layered α-LiAlO2 by PBEsol => frequency of the lowest Γ-point optical mode (negative values denote imaginary frequencies) 251.8 cm⁻¹
Mg3Se2S (space group No. 44) by PBE => frequency of the lowest Γ-point optical mode (negative values denote imaginary frequencies) 73.74 cm⁻¹
MgNiTi4O8 (space group No. 216) by PET-OMat-S (machine-learned potential) => frequency of the lowest Γ-point optical mode (negative values denote imaginary frequencies) 130.8 cm⁻¹
MoS2, sheet, +3% uniaxial strain along a shortest lattice vector by non-SCC DFTB+LJ (tight binding) => frequency of the lowest Γ-point optical mode (negative values denote imaginary frequencies) 476.4 cm⁻¹
BeZn3Te4 (space group No. 156) by PBEsol => frequency of the lowest Γ-point optical mode (negative values denote imaginary frequencies) 33.76 cm⁻¹, mean clamped-ion dielectric constant 8.382, n_avg (long-wavelength limit, mean over directions) 2.895
La5YO9 (space group No. 156) by MACE-MPA-0+D3(BJ) (machine-learned potential) => frequency of the lowest Γ-point optical mode (negative values denote imaginary frequencies) 50.22 cm⁻¹
Ge2SSe (space group R-3m) by SevenNet-0 (machine-learned potential) => frequency of the lowest Γ-point optical mode (negative values denote imaginary frequencies) -152.0 cm⁻¹
Ta2NbPS10 (space group No. 25) by SevenNet-l3i5 (machine-learned potential) => frequency of the lowest Γ-point optical mode (negative values denote imaginary frequencies) -318.3 cm⁻¹
PbCdBr4 (space group P2/m) by rev-vdW-DF2 => frequency of the lowest Γ-point optical mode (negative values denote imaginary frequencies) 32.10 cm⁻¹
V2Ni (space group No. 225), at 6 GPa by PET-OMat-S (machine-learned potential) => frequency of the lowest Γ-point optical mode (negative values denote imaginary frequencies) 236.2 cm⁻¹
ZnSnSb2 (space group I-42d), +0.8% uniaxial strain along [001] by PBEsol => frequency of the lowest Γ-point optical mode (negative values denote imaginary frequencies) 43.26 cm⁻¹
WMo2Si6 (space group No. 21), -3% uniaxial deformation along [010] by PET-OMAD-S (machine-learned potential) => frequency of the lowest Γ-point optical mode (negative values denote imaginary frequencies) 164.2 cm⁻¹